We ran optB88-vdW on VMoSe3Te [P3m1, No. 156] and found that its density of states within about 0.2 eV of the Fermi level is 0.315 states/eV per atom, its spin polarisation near the Fermi level is -57.54 % and its largest spin moment on one atom is 0.873 μB.
When Ga2Al2N3P [Cmm2] is calculated with DFT (r2SCAN), the volume is 13.0 Å³/atom.
We ran PBEsol+U on MgPb3S4 [C2/m] and found that its calculated band gap is 0.55 eV.
We ran PET-OMAD-S (machine-learned potential) on Ge5S4Te [C2/m] and found that its shear modulus (Hill average) is 35.36 GPa, its Young's modulus (Hill average) is 88.09 GPa, its Poisson's ratio (Hill average) is 0.246, its longitudinal speed of sound in a polycrystal is 4.568 km/s, its transverse speed of sound in a polycrystal is 2.652 km/s and its elastic Debye temperature is 320.4 K.
We ran DFT (r2SCAN) on NaHgBiS4 [I-4, No. 82] and found that its hole mass (harmonic mean over directions) is 0.895 m_e.
When NbSbO5 [P4/n, No. 85] is calculated with hybrid DFT (HSE06), the calculated smallest direct gap is 4.263 eV.
When TiNbMoSi6 [P2] is calculated with DFT (r2SCAN), the volume is 13.9 Å³/atom.
We ran SevenNet-l3i5 (machine-learned potential) on In3Sc2Au2Zn [P-4m2] and found that its formation energy is -0.42 eV/atom.